{"formula": "clean Si(111)-2×2 with adatoms", "case": "band of the Si-Si stretch of SiH3 bonded to Si (mixed with the Si-Si stretch of SiH2 bonded to two Si; motion of the slab's own bonds; one mode per cell) at the reacting site after the step Si2H6(g) → Si2H5* + H* (at an adatom and the nearest rest atom (bare Si and bare Si)), A_cell = 1.5 nm²", "xc": "r²SCAN+rVV10", "remark": "the product may have lower forms", "harmonic wavenumber [cm-1]": 400}
{"formula": "low quartz (SiO2)", "case": "Al incorporated on the Si sublattice complexed with C incorporated on the Si sublattice, charge 0, C1 symmetry, local vibrational mode: the highest of 2, mainly a stretch of O-C", "xc": "HSE06 at r²SCAN's lattice", "remark": "its lab check passed, but had no case like this", "harmonic wavenumber [cm-1]": 1685}